Relaxed structures from a DFT study of interstitial O at the perfect basal screw dislocation in GaN (P63mc)

They can include metastable forms and reference structures, such as a clean host or a free molecule. Learned potentials proposed many of the starting structures, and made any amorphous part.

The defect in the perfect supercell (Ga288N288O, charge -2), relaxed in r2SCAN:
577
Lattice="16.5425 -15.5511 0 16.5425 15.5511 0 0 0 12.7345" pbc="T T T"
Ga 14.71 -12.975 0.009
Ga 18.383 -10.38 0.002
N 18.384 -8.418 0
N 23.901 -8.417 0.001
Ga 14.705 -7.787 0.002
Ga 20.222 -7.785 0.001
N 14.704 -5.831 0
N 20.221 -5.829 0.001
N 25.736 -5.826 0.002
Ga 7.348 -5.186 -0.001
Ga 12.865 -5.195 0
Ga 18.382 -5.196 0.001
Ga 23.901 -5.188 0.002
N 12.868 -3.241 0
N 18.381 -3.242 0.001
N 23.892 -3.236 0
Ga 3.655 -2.589 0.01
Ga 14.705 -2.606 0
Ga 20.219 -2.603 0.001
Ga 25.736 -2.597 0.003
N 14.706 -0.653 0
N 31.248 -0.653 0.006
N 9.198 -0.645 0
N 20.215 -0.65 -0.001
Ga 7.356 -0.005 0.002
Ga 12.869 -0.012 0.001
Ga 18.379 -0.013 0
Ga 29.418 -0.011 0.012
N 12.869 1.939 0
N 18.379 1.937 -0.001
N 7.361 1.951 0
N 29.403 1.952 0.002
Ga 9.195 2.586 0.001
Ga 14.706 2.578 -0.001
Ga 20.216 2.581 -0.001
N 9.197 4.539 0
Ga 7.359 5.18 0.001
Ga 12.867 5.17 0
N 12.86 7.115 0
Ga 9.198 7.773 0.002
Ga 20.211 7.776 0.001
N 20.213 9.723 0.002
Ga 12.871 10.364 -0.001
Ga 18.366 10.389 0.019
N 18.37 12.331 0.021
N 1.002 -0.515 1.458
N 15.557 12.205 1.483
N 15.623 -13.597 1.592
Ga 17.466 -12.989 1.587
N 11.936 -10.994 1.585
N 17.464 -11.012 1.589
Ga 15.624 -10.389 1.594
Ga 21.144 -10.371 1.595
N 10.103 -8.415 1.591
N 15.623 -8.424 1.592
N 21.144 -8.415 1.593
Ga 11.944 -7.786 1.592
Ga 17.462 -7.791 1.593
Ga 22.982 -7.78 1.593
N 6.438 -5.831 1.589
N 11.946 -5.83 1.591
N 17.462 -5.833 1.592
N 22.979 -5.826 1.593
Ga 10.107 -5.192 1.591
Ga 15.624 -5.198 1.593
Ga 21.141 -5.193 1.592
Ga 26.666 -5.182 1.594
N 4.627 -3.238 1.575
N 10.114 -3.238 1.591
N 15.624 -3.243 1.592
N 21.137 -3.239 1.592
N 26.651 -3.232 1.592
Ga 6.441 -2.594 1.586
Ga 11.949 -2.603 1.592
Ga 17.462 -2.606 1.592
Ga 22.977 -2.599 1.592
Ga 28.51 -2.59 1.604
N 11.951 -0.65 1.592
N 17.461 -0.653 1.592
N 6.441 -0.639 1.591
N 22.968 -0.646 1.59
N 28.447 -0.634 1.578
Ga 4.583 -0.01 1.595
Ga 10.112 -0.009 1.593
Ga 15.624 -0.015 1.592
Ga 21.134 -0.01 1.591
Ga 26.631 -0.003 1.582
Ga 32.193 -0.047 1.639
N 10.114 1.944 1.592
N 15.624 1.936 1.591
N 21.133 1.941 1.591
N 4.602 1.953 1.59
N 26.633 1.955 1.587
Ga 6.434 2.584 1.593
Ga 11.95 2.58 1.592
Ga 17.461 2.577 1.591
Ga 22.971 2.584 1.591
Ga 28.474 2.603 1.583
N 6.441 4.542 1.592
N 11.95 4.528 1.592
N 17.462 4.524 1.59
N 22.973 4.535 1.591
Ga 10.116 5.179 1.592
Ga 15.624 5.166 1.591
Ga 21.135 5.172 1.589
Ga 26.644 5.183 1.59
N 10.114 7.13 1.592
N 15.621 7.107 1.588
N 21.139 7.117 1.584
Ga 11.956 7.774 1.594
Ga 17.461 7.755 1.59
Ga 22.97 7.771 1.591
N 11.954 9.722 1.595
N 17.462 9.685 1.591
Ga 15.613 10.325 1.573
Ga 21.134 10.364 1.593
Ga 17.404 13.001 1.69
N 18.386 -13.595 3.184
Ga 14.696 -12.991 3.184
N 14.698 -11.013 3.184
N 20.226 -11.008 3.184
Ga 12.864 -10.382 3.184
Ga 18.38 -10.387 3.184
N 12.863 -8.421 3.184
N 18.384 -8.423 3.184
N 23.901 -8.419 3.184
Ga 9.183 -7.779 3.184
Ga 14.704 -7.792 3.184
Ga 20.22 -7.785 3.184
N 9.19 -5.827 3.184
N 14.704 -5.834 3.184
N 20.22 -5.829 3.184
N 25.737 -5.827 3.184
Ga 7.347 -5.187 3.184
Ga 12.866 -5.196 3.184
Ga 18.382 -5.197 3.184
Ga 23.903 -5.187 3.184
N 7.361 -3.235 3.184
N 12.868 -3.242 3.184
N 18.381 -3.242 3.184
N 23.894 -3.235 3.184
N 29.428 -3.222 3.184
Ga 3.703 -2.619 3.184
Ga 9.192 -2.599 3.184
Ga 14.705 -2.606 3.184
Ga 20.219 -2.603 3.184
Ga 25.739 -2.595 3.184
N 3.677 -0.654 3.184
N 14.706 -0.653 3.184
N 20.216 -0.65 3.184
N 9.196 -0.646 3.184
N 25.718 -0.639 3.184
N 31.083 -0.517 3.183
Ga 1.788 -0.044 3.183
Ga 7.351 -0.007 3.184
Ga 12.868 -0.013 3.184
Ga 18.38 -0.014 3.184
Ga 23.888 -0.006 3.184
Ga 29.32 0.051 3.184
N 7.36 1.949 3.184
N 12.869 1.937 3.184
N 18.379 1.937 3.184
N 23.885 1.947 3.184
N 29.361 2.008 3.184
Ga 3.668 2.578 3.184
Ga 9.194 2.585 3.184
Ga 14.706 2.576 3.184
Ga 20.217 2.58 3.184
Ga 25.726 2.588 3.184
N 9.197 4.538 3.184
N 14.705 4.523 3.184
N 20.22 4.529 3.184
N 25.726 4.544 3.184
Ga 7.359 5.178 3.184
Ga 12.868 5.17 3.184
Ga 18.38 5.167 3.184
Ga 23.889 5.178 3.184
N 12.864 7.114 3.184
N 18.384 7.108 3.184
N 23.89 7.13 3.184
Ga 9.198 7.773 3.184
Ga 14.705 7.754 3.184
Ga 20.225 7.75 3.184
N 14.704 9.684 3.184
N 20.251 9.68 3.184
Ga 18.401 10.326 3.184
Ga 12.894 10.387 3.184
N 18.511 12.207 3.184
Ga 14.817 12.999 3.184
O 16.54 13.754 3.184
Ga 32.193 -0.047 4.728
Ga 17.404 13 4.677
N 15.623 -13.597 4.776
Ga 17.466 -12.989 4.78
N 11.936 -10.994 4.783
N 17.464 -11.012 4.778
Ga 15.624 -10.389 4.773
Ga 21.144 -10.371 4.772
N 10.103 -8.415 4.776
N 15.623 -8.424 4.776
N 21.144 -8.415 4.774
Ga 11.944 -7.786 4.775
Ga 17.462 -7.792 4.774
Ga 22.982 -7.78 4.774
N 6.438 -5.831 4.778
N 11.946 -5.83 4.776
N 17.462 -5.833 4.775
N 22.979 -5.827 4.775
Ga 10.107 -5.191 4.776
Ga 15.624 -5.198 4.775
Ga 21.141 -5.193 4.775
Ga 26.666 -5.182 4.774
N 4.627 -3.238 4.792
N 10.114 -3.238 4.776
N 15.624 -3.243 4.775
N 21.137 -3.239 4.775
N 26.651 -3.232 4.775
Ga 6.441 -2.594 4.781
Ga 11.949 -2.603 4.775
Ga 17.462 -2.606 4.775
Ga 22.977 -2.599 4.775
Ga 28.51 -2.59 4.763
N 11.951 -0.65 4.775
N 17.461 -0.653 4.775
N 6.441 -0.639 4.776
N 22.968 -0.646 4.777
N 28.447 -0.634 4.789
Ga 4.583 -0.01 4.772
Ga 10.112 -0.009 4.774
Ga 15.624 -0.015 4.775
Ga 21.134 -0.01 4.776
Ga 26.631 -0.003 4.785
N 10.114 1.944 4.775
N 15.624 1.936 4.776
N 21.133 1.941 4.776
N 4.602 1.953 4.777
N 26.633 1.955 4.78
Ga 6.434 2.584 4.774
Ga 11.95 2.58 4.775
Ga 17.461 2.577 4.776
Ga 22.971 2.584 4.776
Ga 28.474 2.603 4.785
N 6.441 4.542 4.775
N 11.95 4.528 4.775
N 17.462 4.524 4.777
N 22.973 4.535 4.777
Ga 10.116 5.179 4.775
Ga 15.624 5.166 4.776
Ga 21.135 5.172 4.779
Ga 26.644 5.183 4.777
N 10.114 7.13 4.775
N 15.621 7.107 4.779
N 21.139 7.117 4.783
Ga 11.956 7.774 4.773
Ga 17.461 7.755 4.777
Ga 22.97 7.771 4.777
N 11.954 9.722 4.772
N 17.462 9.685 4.776
Ga 15.613 10.325 4.794
Ga 21.134 10.364 4.774
N 1.002 -0.515 4.909
N 15.557 12.205 4.884
Ga 18.366 10.389 6.348
N 18.37 12.331 6.346
N 18.407 -13.542 6.4
Ga 14.71 -12.976 6.358
N 14.701 -11.009 6.369
N 20.233 -10.992 6.369
Ga 12.866 -10.373 6.37
Ga 18.383 -10.38 6.365
N 12.864 -8.416 6.369
N 18.384 -8.418 6.367
N 23.901 -8.417 6.367
Ga 9.185 -7.78 6.369
Ga 14.705 -7.787 6.365
Ga 20.222 -7.785 6.366
N 9.19 -5.827 6.369
N 14.704 -5.831 6.367
N 20.221 -5.829 6.367
N 25.736 -5.826 6.365
Ga 7.348 -5.186 6.368
Ga 12.865 -5.195 6.367
Ga 18.382 -5.196 6.366
Ga 23.901 -5.188 6.366
N 7.364 -3.235 6.373
N 12.868 -3.241 6.367
N 18.381 -3.242 6.367
N 23.892 -3.236 6.367
N 29.377 -3.239 6.383
Ga 3.655 -2.589 6.357
Ga 9.194 -2.598 6.37
Ga 14.705 -2.606 6.367
Ga 20.219 -2.603 6.367
Ga 25.736 -2.597 6.365
N 14.706 -0.653 6.367
N 31.248 -0.653 6.361
N 3.713 -0.633 6.39
N 9.198 -0.645 6.367
N 20.215 -0.65 6.368
N 25.714 -0.643 6.377
Ga 7.356 -0.005 6.365
Ga 12.869 -0.012 6.367
Ga 18.379 -0.013 6.367
Ga 23.886 -0.006 6.372
Ga 29.418 -0.011 6.355
Ga 1.884 0.052 6.435
N 12.869 1.939 6.367
N 18.379 1.937 6.368
N 23.884 1.948 6.37
N 7.361 1.951 6.367
N 29.403 1.952 6.365
Ga 3.694 2.604 6.372
Ga 9.195 2.586 6.366
Ga 14.706 2.578 6.368
Ga 20.216 2.581 6.369
Ga 25.724 2.589 6.371
N 9.197 4.539 6.367
N 14.705 4.526 6.37
N 20.217 4.529 6.37
N 25.725 4.543 6.37
Ga 7.359 5.18 6.366
Ga 12.867 5.17 6.367
Ga 18.379 5.171 6.369
Ga 23.888 5.18 6.369
N 12.86 7.115 6.368
N 18.381 7.115 6.372
N 23.891 7.132 6.37
Ga 14.702 7.749 6.376
Ga 9.198 7.773 6.366
Ga 20.211 7.776 6.366
N 14.689 9.678 6.394
N 20.213 9.723 6.365
Ga 12.871 10.364 6.369
Ga 14.691 12.933 6.387
Ga 32.173 -0.011 7.945
Ga 17.462 12.961 7.939
N 15.627 -13.597 7.959
Ga 17.462 -12.946 7.968
N 11.942 -11.01 7.96
N 17.46 -10.99 7.965
Ga 15.62 -10.374 7.959
Ga 21.146 -10.366 7.961
N 10.106 -8.419 7.96
N 15.622 -8.416 7.96
N 21.145 -8.412 7.96
Ga 11.945 -7.784 7.96
Ga 17.463 -7.786 7.957
Ga 22.983 -7.779 7.958
N 6.429 -5.825 7.959
N 11.946 -5.829 7.96
N 17.462 -5.829 7.958
N 22.978 -5.826 7.958
Ga 10.107 -5.191 7.96
Ga 15.624 -5.196 7.958
Ga 21.141 -5.191 7.958
Ga 26.655 -5.186 7.96
N 4.595 -3.23 7.958
N 10.115 -3.238 7.961
N 15.624 -3.242 7.959
N 21.136 -3.238 7.958
N 26.638 -3.234 7.963
Ga 6.428 -2.596 7.958
Ga 11.95 -2.602 7.96
Ga 17.462 -2.605 7.959
Ga 22.975 -2.599 7.958
Ga 28.481 -2.593 7.962
N 17.461 -0.653 7.959
N 0.927 -0.633 7.982
N 6.457 -0.642 7.964
N 11.954 -0.65 7.958
N 22.967 -0.646 7.962
N 28.485 -0.637 7.959
Ga 4.619 -0.001 7.967
Ga 10.115 -0.008 7.957
Ga 15.624 -0.014 7.959
Ga 21.133 -0.009 7.961
Ga 26.653 -0.004 7.959
N 10.116 1.945 7.958
N 15.624 1.936 7.959
N 21.132 1.943 7.961
N 4.614 1.959 7.964
N 26.646 1.952 7.959
Ga 6.444 2.59 7.961
Ga 11.952 2.582 7.959
Ga 17.461 2.579 7.96
Ga 22.969 2.587 7.961
Ga 28.491 2.582 7.957
N 6.443 4.546 7.96
N 11.95 4.532 7.96
N 17.462 4.526 7.961
N 22.969 4.539 7.96
Ga 10.115 5.179 7.958
Ga 15.626 5.17 7.961
Ga 21.132 5.181 7.96
Ga 26.649 5.177 7.96
N 10.111 7.13 7.959
N 15.628 7.113 7.965
N 21.133 7.131 7.96
Ga 11.952 7.771 7.959
Ga 17.461 7.777 7.957
Ga 22.968 7.775 7.959
N 11.943 9.719 7.962
N 17.462 9.723 7.955
Ga 15.621 10.365 7.958
Ga 21.126 10.372 7.955
N 15.622 12.313 7.981
N 18.39 -13.588 9.551
Ga 14.707 -12.972 9.551
N 14.701 -11.009 9.551
N 20.225 -11 9.551
Ga 12.864 -10.378 9.551
Ga 18.384 -10.363 9.551
N 12.864 -8.42 9.551
N 18.386 -8.409 9.551
N 23.9 -8.416 9.551
Ga 9.185 -7.781 9.551
Ga 14.703 -7.784 9.551
Ga 20.224 -7.778 9.551
N 9.187 -5.827 9.551
N 14.704 -5.829 9.551
N 20.221 -5.824 9.551
N 25.731 -5.827 9.551
Ga 7.345 -5.187 9.551
Ga 12.866 -5.193 9.551
Ga 18.382 -5.195 9.551
Ga 23.898 -5.188 9.551
N 7.355 -3.235 9.551
N 12.87 -3.24 9.551
N 18.38 -3.241 9.551
N 23.886 -3.235 9.551
N 29.401 -3.233 9.551
Ga 3.67 -2.591 9.551
Ga 9.19 -2.599 9.551
Ga 14.706 -2.605 9.551
Ga 20.218 -2.603 9.551
Ga 25.726 -2.594 9.551
N 14.707 -0.652 9.551
N 20.214 -0.65 9.551
N 3.691 -0.633 9.551
N 9.206 -0.646 9.551
N 25.726 -0.64 9.551
N 31.247 -0.634 9.551
Ga 1.842 0 9.551
Ga 7.369 -0.005 9.551
Ga 12.869 -0.012 9.551
Ga 18.378 -0.013 9.551
Ga 23.892 -0.005 9.551
Ga 29.413 -0.007 9.551
N 12.869 1.939 9.551
N 18.379 1.938 9.551
N 23.889 1.949 9.551
N 7.368 1.951 9.551
N 29.406 1.952 9.551
Ga 3.683 2.592 9.551
Ga 9.2 2.587 9.551
Ga 14.706 2.578 9.551
Ga 20.214 2.585 9.551
Ga 25.73 2.587 9.551
N 9.198 4.54 9.551
N 14.705 4.526 9.551
N 20.215 4.536 9.551
N 25.726 4.542 9.551
Ga 7.361 5.182 9.551
Ga 12.87 5.175 9.551
Ga 18.377 5.18 9.551
Ga 23.889 5.18 9.551
N 12.868 7.124 9.551
N 18.378 7.128 9.551
N 23.89 7.133 9.551
Ga 9.196 7.773 9.551
Ga 14.708 7.77 9.551
Ga 20.212 7.778 9.551
N 14.703 9.716 9.551
N 20.215 9.726 9.551
Ga 12.87 10.365 9.551
Ga 18.372 10.376 9.551
N 18.38 12.323 9.551
Ga 14.707 12.961 9.551
N 15.627 -13.597 11.143
Ga 17.462 -12.946 11.133
N 11.942 -11.01 11.142
N 17.46 -10.99 11.137
Ga 15.62 -10.374 11.143
Ga 21.146 -10.366 11.141
N 10.106 -8.419 11.142
N 15.622 -8.416 11.142
N 21.145 -8.412 11.142
Ga 11.945 -7.784 11.142
Ga 17.463 -7.786 11.144
Ga 22.983 -7.779 11.143
N 6.429 -5.826 11.143
N 11.946 -5.829 11.142
N 17.462 -5.829 11.143
N 22.978 -5.826 11.144
Ga 10.107 -5.191 11.142
Ga 15.624 -5.196 11.143
Ga 21.141 -5.191 11.144
Ga 26.655 -5.186 11.142
N 4.595 -3.23 11.144
N 10.115 -3.238 11.141
N 15.624 -3.242 11.143
N 21.136 -3.238 11.143
N 26.638 -3.234 11.139
Ga 6.428 -2.596 11.143
Ga 11.95 -2.602 11.142
Ga 17.462 -2.605 11.143
Ga 22.975 -2.599 11.144
Ga 28.481 -2.593 11.14
N 17.461 -0.653 11.143
N 0.927 -0.633 11.12
N 6.457 -0.642 11.137
N 11.954 -0.65 11.143
N 22.967 -0.646 11.14
N 28.485 -0.637 11.143
Ga 4.619 -0.001 11.135
Ga 10.115 -0.008 11.144
Ga 15.624 -0.014 11.143
Ga 21.133 -0.009 11.141
Ga 26.653 -0.004 11.143
N 10.116 1.945 11.144
N 15.624 1.936 11.142
N 21.132 1.943 11.141
N 4.614 1.959 11.137
N 26.645 1.952 11.142
Ga 6.444 2.59 11.14
Ga 11.952 2.582 11.143
Ga 17.461 2.579 11.142
Ga 22.969 2.587 11.141
Ga 28.491 2.582 11.144
N 6.443 4.546 11.142
N 11.95 4.532 11.141
N 17.462 4.527 11.141
N 22.969 4.539 11.141
Ga 10.115 5.179 11.143
Ga 15.626 5.17 11.14
Ga 21.132 5.181 11.142
Ga 26.649 5.177 11.142
N 10.111 7.13 11.142
N 15.628 7.113 11.137
N 21.133 7.131 11.142
Ga 11.952 7.771 11.143
Ga 17.461 7.777 11.145
Ga 22.968 7.775 11.143
N 11.943 9.719 11.14
N 17.462 9.723 11.146
Ga 15.621 10.365 11.144
Ga 21.126 10.372 11.147
N 15.622 12.313 11.12
Ga 32.173 -0.011 11.156
Ga 17.462 12.961 11.162
N 18.407 -13.542 12.702
N 14.701 -11.009 12.732
N 20.233 -10.992 12.733
Ga 12.866 -10.373 12.732
N 12.864 -8.416 12.733
Ga 9.185 -7.78 12.733
N 9.19 -5.827 12.733
N 7.364 -3.235 12.729
N 29.377 -3.239 12.719
Ga 9.194 -2.598 12.732
N 3.713 -0.633 12.712
N 25.714 -0.643 12.725
Ga 23.886 -0.006 12.73
Ga 1.884 0.052 12.666
N 23.884 1.948 12.731
Ga 3.694 2.604 12.729
Ga 25.724 2.589 12.731
N 14.705 4.526 12.732
N 20.217 4.529 12.732
N 25.725 4.543 12.732
Ga 18.379 5.171 12.732
Ga 23.888 5.18 12.733
N 18.381 7.115 12.73
N 23.891 7.131 12.732
Ga 14.702 7.749 12.726
N 14.689 9.678 12.708
Ga 14.691 12.933 12.715
